Calculated properties

Within GGA-PBEsol, the band of the symmetric Ge-Si stretch of Si bonded to two Cl and two Ge (mixed with the symmetric Si-Cl stretch of Cl bonded to Si; motion of the slab's own bonds; one mode per cell) at the reacting site after the step SiCl2(g) → SiCl2* (at the two atoms of one dimer (bare Ge and bare Ge)) on Si(001)-(2×1) surface terminated with hydrogen except at the reaction site (2.4 nm² surface cell) (remark: the product may have lower forms) is found to have an average length of the bonds undergoing the stretching vibration of 2.352 Å.
Within r2SCAN+rVV10, the band of the antisymmetric C-H stretch of CH3 bonded to N (the higher in wavenumber of 2 such; 2 modes per cell) at the reacting site after the step O-H* + SiMe2(NMe2)2 → O-SiMe2(NMe2)* + HNMe2 on low-cristobalite SiO2(101) (single-silanol coverage: 4.9 nm⁻²) (1.6 nm² surface cell) (remark: the product may have lower forms) is found to have an average length of the bonds undergoing the stretching vibration of 1.092 Å and a k_∥ (Cartesian, interatomic, along the bond) of 30.3 eV/Å².